Calculated properties

- Ca$_4$Al$_2$N, (110)-oriented film, thickness t ≈ 8 Å (ordered-cell indices), Sr substitution at the outermost Ca sites: HSE06 density of states within about 0.2 eV of the Fermi level 0.310 states/eV per atom
- PtGeTe (010) [No. 29], 6.3 Å thin film: PBEsol calculated band gap 0.5 eV
- NiAs-type TiSe [P63/mmc]: HSE12s density of states within about 0.4 eV of the Fermi level 0.422 states/eV per atom
- FrLiPo (100) [No. 129], 15.4 Å thin film: optB86b-vdW electron affinity 2.7 eV
- RhAu4 [I4/m], (100) surface, 9.5 Å film: r2SCAN work function 5.3 eV
- Pt$_2$GeSn (100) [No. 59], 4.0 Å thin film: HSE06 calculated band gap 0.0 eV
- AuAgSn2 [P21/m], (010) surface, 6.5 Å film: PBEsol mean distance to the nearest neighbour 2.820 Å, distance between the film's outermost nuclei 4.716 Å, shortest distance between two atoms 2.738 Å
- Sc4TiSb5, (001) film, about 14 Å thick ({100} on the underlying cubic axes), with Zr for the outermost Sc: r2SCAN density of states within about 0.2 eV of the Fermi level 0.647 states/eV per atom
- MgAu$_8$Ga$_2$ [No. 2], neutral V$_\text{Ga}$, 33 atoms per supercell: r2SCAN density of states within about 0.4 eV of the Fermi level 0.248 states/eV per atom
- Pd$_7$Au$_3$ (100) [No. 12], 14.0 Å thin film: r2SCAN density of states within about 0.2 eV of the Fermi level 1.218 states/eV per atom
- Ru$_3$CoNiAl$_5$ [No. 99]: PBEsol lowest optical phonon at the zone centre (negative if imaginary) 85.12 cm⁻¹
- TiNb$_7$ (100) [No. 139], 6.9 Å thin film: HSEsol calculated band gap 0.0 eV [experimental value: bulk Nb0.875Ti0.125 (alloy, Im-3m): band gap = 0 eV (a metal, no gap)]
- Sc2Ta3C4 [C2/m]: PBEsol formation energy -0.8 eV per atom
- Fe$_2$Co$_2$Ni (110) [No. 107], 6.9 Å thin film: PBEsol work function 4.8 eV
- BaMgO$_2$ [No. 62]: rigid-ion Morse (force field) shear modulus (Hill average) 36.68 GPa, Young's modulus (Hill average) 95.41 GPa, Poisson's ratio (Hill average) 0.300, longitudinal speed of sound in a polycrystal 5.024 km/s, transverse speed of sound in a polycrystal 2.683 km/s, elastic Debye temperature 355.8 K
- BaRh$_6$Si$_4$ [No. 187], Sn$_\text{Si}$ (9-fold site), 25% Sn doping: LDA density of states within about 0.4 eV of the Fermi level 0.382 states/eV per atom
- Ta$_2$GaC MAX phase [No. 194], Lu$_\text{Ta}$, site fraction 1/16: HSE06 density of states within about 0.4 eV of the Fermi level 0.278 states/eV per atom
- titanium monophosphide [No. 109]: PBEsol net magnetic moment 0.2 μB per atom
- Ni$_3$AuC [No. 221], neutral Ni$_\text{Au}$, 35 atoms per supercell: PBEsol density of states within about 0.4 eV of the Fermi level 0.957 states/eV per atom, spin polarisation near the Fermi level -10.11 %, net spin moment of the cell 1.568 μB, largest spin moment on one atom 0.686 μB
- Ba$_4$CaAl$_5$Sn [No. 187], neutral Ba$_\text{i}$, 33 atoms per supercell: HSE06 density of states within about 0.4 eV of the Fermi level 0.255 states/eV per atom
- SrAu$_2$ZnSn [No. 119]: r2SCAN lattice constant a 4.435 Å, lattice constant c 11.79 Å
- MoNi$_5$ (10-10) [No. 189], 7.5 Å thin film: EAM (force field) surface energy 1.8 J/m²
- BaLa$_2$Se$_3$ (10-10) [No. 164], 15.0 Å thin film: r2SCAN work function 3.3 eV
- Ti2Ni3Si4 [P21/c], Zr substituting for Ti, 1 in 8: PBEsol density of states within about 0.4 eV of the Fermi level 0.463 states/eV per atom